First-principles data

AuBiRb2 (Cmcm)
functional: r2SCAN+rVV10 shifted to the HSE06 gap
RI (long-wavelength limit): 2.85
ε∞: 8.13
optical constant n at 589 nm: 4.53
long-wavelength birefringence: 0.670
birefringence at 589 nm: 1.722
direct absorption onset at α = 1 μm⁻¹: 1.89 eV

As8Fe3Pd (P2/m)
functional: DFT-r2SCAN
4p orbital population per As atom (occupied states): 3.4
occupied As 4p band center relative to the Fermi level: -3.68 eV